crystal  space group  method  mean electronic relative permittivity  long-wavelength refractive index (mean over directions)
Mg2ZnCdSe4  Cm  PBEsol  5.964  2.442
In4YLa3O12  Pm, monoclinic  r2SCAN  4.421  2.103